The reaction [C4H9S]* + MoO2Cl2 → Cl* + [C4H9S]MoO2Cl at a full inhibitor layer of butanethiol (bound by BuSH → C4H9S* + ½ H2; 5.7 per nm²), less one molecule per cell, on 0.25 ML O(hcp)/Ru(0001) in the (2×2) phase (1.76 nm² cell) was studied in optB88-vdW//r2SCAN+rVV10 (remark: not checked against measurements; the reference layer relaxed to a lower form), where its reaction energy with the products still adsorbed, referenced to the separated reactants equals -0.25 eV and its reaction energy between isolated reactants and isolated products equals 1.40 eV.
Within rev-vdW-DF2//r2SCAN+rVV10, the reaction C2H5O* → C2H4O + H* at a full inhibitor layer of ethanol (bound by EtOH → C2H5O* + ½ H2; 6.7 per nm²) on bare (100) face of TiN (1.78 nm² cell) (remark: r2SCAN+rVV10 missed its lab check on layers' densities and losses; other bonds change too; the reference surface relaxed to a lower form) is found to have a reaction energy with products adsorbed of 1.43 eV, a reaction energy to the separated products of 2.55 eV and a desorption energy of the gaseous by-product of 1.12 eV.
The reaction O-H* + Mn(EtCp)2 → O-Mn(EtCp)* + EtCpH (Mn(EtCp)2 = bis(ethylcyclopentadienyl)manganese) on SiOCH, modeled as methylated amorphous SiO₂ with 2.8 Si-CH₃ and 1.4 OH per nm² (1.45 nm² cell) was studied in ωB97M-V//r2SCAN+rVV10 (remark: not checked against measurements; one patch of a glass that a learned potential made; the gas's spin state is unsure; the slab may have a lower form), where its reaction energy with the products still adsorbed, referenced to the separated reactants equals -1.38 eV, its reaction energy between isolated reactants and isolated products equals -0.38 eV and its overall reaction energy, separated reactants to separated products (annealed surface) equals -0.57 eV.
Within r2SCAN+rVV10, the reaction SiMe2(tBu)(NMe2) → SiMe2(tBu)* + NMe2* (SiMe2(tBu)(NMe2) = (tert-butyl)(dimethylamino)dimethylsilane) on bare tungsten(110) (1.13 nm² cell) (remark: not checked against measurements) is found to have a reaction energy with the products still adsorbed, referenced to the separated reactants of -2.48 eV.
Within HSE06-D3(BJ)//r2SCAN+rVV10, the reaction O-[C4H12NSi]* + HfCl4 → O-HfCl3* + [C4H12NSi]Cl at a full inhibitor layer of bis(dimethylamino)dimethylsilane (bound by SiMe2(NMe2)2 + H* → SiC4H12N* + C2H7N; 2.0 per nm²), less one molecule per cell, on amorphous MoO₃ with an OH density of 4.1 nm⁻², as a model of native Mo oxide (1.46 nm² cell) (remark: not checked against measurements; a surface atom is drawn up, over an unknown barrier; one patch of a glass that a learned potential made; the reference layer relaxed to a lower form) is found to have a reaction energy with the products still adsorbed, referenced to the separated reactants of -0.85 eV and a reaction energy between isolated reactants and isolated products of -0.24 eV.
The reaction HfCl4 → HfCl3* + Cl* at a full inhibitor layer of dichlorodimethylsilane (bound by SiMe2Cl2 + H* → SiC2H6Cl* + HCl; 3.3 per nm²), less one molecule per cell, on amorphous HfO₂ surface with an OH density of 6.7 nm⁻² (1.19 nm² cell) was studied in r2SCAN+rVV10 (remark: not checked against measurements; one patch of a glass that a learned potential made), where its reaction energy with the products still adsorbed, referenced to the separated reactants equals -1.19 eV.
Within r2SCAN+rVV10, the reaction O-H* + Hf(NMe2)4 → O-Hf(NMe2)3* + HNMe2 (with further changes of bonds; Hf(NMe2)4 = tetrakis(dimethylamido)hafnium) on GaN(0001) with three OH and one H₂O per four surface Ga atoms (1.05 nm² cell) (remark: not checked against measurements; other bonds change too; the gaseous product is hardly bound there; the polar slab has an unscreened field; the slab has a lower form) is found to have a reaction energy with the products still adsorbed, referenced to the separated reactants of -2.44 eV.
Within r2SCAN+rVV10, the reaction N-H* + RuO4 → N-RuO3(OH)* on NH₂/H-terminated Si(100)-(2×1) (one of each per dimer, all NH₂ on the same side of the dimer row) (1.18 nm² cell) (remark: not checked against measurements) is found to have a reaction energy with the products still adsorbed, referenced to the separated reactants of 0.10 eV.
Within ωB97M-V//r2SCAN+rVV10, the reaction C8H18O3P* + H* → C8H18 + HO3P* at a full inhibitor layer of octylphosphonic acid (bound by OctPO3H2 + NH2* → PC8H18O3* + NH3; 4.3 per nm²) on amorphous Si₃N₄ with 4.3 NH₂ and 4.3 NH per 100 Å² of surface (1.16 nm² cell) (remark: r2SCAN+rVV10 missed its lab check on layers' densities and losses; its edge-sharing tetrahedra may be unusually reactive; one patch of a glass that a learned potential made; other bonds change too; the slab has a lower form) is found to have a reaction energy with products adsorbed of 2.62 eV, a reaction energy to the separated products of 3.31 eV and a desorption energy of the gaseous by-product of 0.69 eV.
Within optB88-vdW//r2SCAN+rVV10, the reaction Hf(MeCp)2Me2 → C14H19Hf* + H* (by C-H scission; Hf(MeCp)2Me2 = dimethylbis(methylcyclopentadienyl)hafnium) on bare copper(111) (1.48 nm² cell) (remark: not checked against measurements) is found to have a reaction energy with the products still adsorbed, referenced to the separated reactants of -0.34 eV.
Within rev-vdW-DF2//r2SCAN+rVV10, the reaction O-H* + RuCp2 → O-Ru(C5H5)* + CpH (RuCp2 = bis(cyclopentadienyl)ruthenium) on 4H-SiC(0001), with one OH on each top Si atom (0.98 nm² cell) (remark: not checked against measurements; on the hexagonally stacked one of this polytype's two terraces) is found to have a reaction energy with the products still adsorbed, referenced to the separated reactants of 1.28 eV, a reaction energy between isolated reactants and isolated products of 1.62 eV and a desorption energy of the gaseous by-product of 0.33 eV.
The reaction O-H* + HfCl4 → O-HfCl3* + HCl at a full inhibitor layer of (dimethylamino)trimethylsilane (bound by SiMe3(NMe2) + H* → SiC3H9* + C2H7N; 2.8 per nm²), less one molecule per cell, on hydroxylated wurtzite ZnO(0001) (5.6 bridging OH/nm²) (1.44 nm² cell) was studied in r2SCAN+rVV10 (remark: not checked against measurements; the polar slab has an unscreened field), where its reaction energy between isolated reactants and isolated products equals -2.10 eV.
The reaction MoO2Cl2 → MoO2Cl* + Cl* at a full inhibitor layer of phenylphosphonic acid (bound by PhPO3H2 → PC6H6O3* + ½ H2; 2.0 per nm²), less one molecule per cell, on bare molybdenum(110) (1.54 nm² cell) was studied in optB88-vdW//r2SCAN+rVV10 (remark: not checked against measurements), where its reaction energy with the products still adsorbed, referenced to the separated reactants equals -4.79 eV.
The reaction MoOCl4 → MoOCl3* + Cl* on bare (100) face of TiC (1.21 nm² cell) was studied in r2SCAN+rVV10 (remark: not checked against measurements), where its reaction energy with the products still adsorbed, referenced to the separated reactants equals -4.02 eV.
Within HSE06-D3(BJ)//r2SCAN+rVV10, the reaction GaCl3 → GaCl2* + Cl* at a full inhibitor layer of aniline (bound by aniline + OH* → C6H6N* + H2O; 4.5 per nm²), less one molecule per cell, on amorphous Al₂O₃ surface with an OH density of 7.2 nm⁻² (1.11 nm² cell) (remark: not checked against measurements; one patch of a glass that a learned potential made; the slab has a lower form) is found to have a reaction energy with the products still adsorbed, referenced to the separated reactants of -1.62 eV.
Within rev-vdW-DF2//r2SCAN+rVV10, the reaction aniline → NHPh* + H* (by N-H scission) on Ge(100)-(2×1), with one H on each dimer atom (1.28 nm² cell) (remark: not checked against measurements) is found to have an energy of the adsorbed products relative to the separated reactants, with surface annealing of 0.09 eV.
Within rev-vdW-DF2//r2SCAN+rVV10, the reaction O-H* + MoCl5 → O-MoCl4* + HCl at a full inhibitor layer of aniline (bound by aniline + OH* → C6H6N* + H2O; 3.3 per nm²), less one molecule per cell, on hydroxyl-covered hexagonal La₂O₃(0001) (OH coverage 10.0 nm⁻²) (1.20 nm² cell) (remark: not checked against measurements; other bonds change too; the slab has a lower form; the surface has many forms, and lower ones may exist) is found to have a reaction energy between isolated reactants and isolated products of -1.61 eV.
The reaction C3H9OSi* + H* → C3H10OSi at a full inhibitor layer of (dimethylamino)trimethylsilane (bound by SiMe3(NMe2) + H* → SiC3H9* + C2H7N; 2.8 per nm²) on OH-covered wurtzite CoO(0001) (5.7 bridging OH/nm²) as a model for the native oxide on Co (1.40 nm² cell) was studied in optB88-vdW//r2SCAN+rVV10 (remark: r2SCAN+rVV10 missed its lab check on layers' densities and losses; this method nearly closes the oxide's gap), where its reaction energy with products adsorbed equals 0.92 eV, its reaction energy to the separated products equals 2.08 eV and its desorption energy of the gaseous by-product equals 1.16 eV.
Within rev-vdW-DF2//r2SCAN+rVV10, the reaction Ru(C6H6)(chd) → C12H13Ru* + H* (by C-H scission; Ru(C6H6)(chd) = (benzene)(1,3-cyclohexadiene)ruthenium) on bare C54-phase TiSi₂(001) (1.57 nm² cell) (remark: not checked against measurements; the slab has a lower form) is found to have an energy of the adsorbed products relative to the separated reactants, with surface annealing of -2.77 eV.